DFT results

compound  case  theory  remark  result
polar o-phase (Pca21) HfO2 (111) film with 5 layers of metal ions and vacuum on both sides  c-axis polarization, NH-for-O substitution on both sides of the slab (2 per side, cell area 45 Å²)  r2SCAN+rVV10  not checked against measurements  change from the bulk in the spacing between cation layers 1 and 2 (counted from the polarization's positive face) 0.3 %; change from the bulk in the spacing between cation layers 2 and 3 (counted from the polarization's positive face) 0.5 %; change from the bulk in the spacing between cation layers 3 and 4 (counted from the polarization's positive face) -0.5 %; change from the bulk in the spacing between cation layers 4 and 5 (counted from the polarization's positive face) -0.2 %
unsupported (111) nanosheet of 5 cation layers taken from the cubic P-43m polymorph of ZrO2  in-plane lattice relaxed, with areas as cut, bare, held to its symmetry  r2SCAN+rVV10  this method missed its lab check; keeps its phase only while its symmetry is held  change from the bulk in the spacing between cation layers 1 and 2 (counted from the face with the higher vacuum level) 1.5 %; change from the bulk in the spacing between cation layers 2 and 3 (counted from the face with the higher vacuum level) 3.5 %; change from the bulk in the spacing between cation layers 3 and 4 (counted from the face with the higher vacuum level) 3.5 %; change from the bulk in the spacing between cation layers 4 and 5 (counted from the face with the higher vacuum level) 1.8 %